Computed values

A (10-14)-oriented surface of rhombohedral Ba1 Pb1 Te2 (R-3m) was studied in DFT-r2SCAN, where its γ_surf equals 0.24 J m⁻². AuAlS2 (P63/mmc) was studied in B3LYP, where its formation energy per atom equals -0.93 eV atom⁻¹.